First-principles data

Compound  System  Method  Remark  Result
amorphous HfO₂ with 6.7 OH/nm²  reaction SiH4 → SiH3* + H*, simulation cell cross-section 1.19 nm²  r2SCAN+rVV10  this method missed its lab check on barriers; a higher saddle may lie on the way; one patch of a glass that a learned potential made; other bonds change too; the saddle covers only part of the step  activation barrier (from the adsorbed state) 0.81 eV; transition-state energy (relative to the separated reactants) 0.41 eV
bare molybdenum(110)  reaction SiMe3(OMe) → SiMe3* + OMe* (SiMe3(OMe) = methoxytrimethylsilane), simulation cell cross-section 1.12 nm²  r2SCAN+rVV10  this method missed its lab check on barriers  activation barrier (from the adsorbed state) 0.39 eV; transition-state energy (relative to the separated reactants) -0.66 eV
α-cristobalite SiO2(101) with 4.9 single silanols per nm²  reaction O-Hf(OEt)3* → O-Hf(OH)(OEt)2* + CH2=CH2 (alkene elimination; following O-H* + Hf(OEt)4 → O-Hf(OEt)3* + EtOH; the grafted Hf is bonded to one O and one OH of the surface), 1.63 nm² cell  r2SCAN+rVV10  not checked against measurements  activation barrier (from an intermediate) 2.20 eV; reverse barrier (from the adsorbed products) 1.08 eV
Si(100)-(2×1):F with one F per dimer atom  etch step (*Ge)(*Si)(*SiF)SiF + HF(g) → (*Ge)(*SiF)SiF2 + *SiH (HF breaking the Si-Si back bond; Ge in place of one of the site's Si neighbours), supercell cross-section 1.18 nm²  HSE06-D3(BJ)//r2SCAN+rVV10 with a ωB97M-V cluster correction  r2SCAN+rVV10 missed its lab check on barriers  activation barrier (from the adsorbed state) 1.71 eV; transition-state energy (relative to the separated reactants) 1.35 eV; reverse barrier 2.15 eV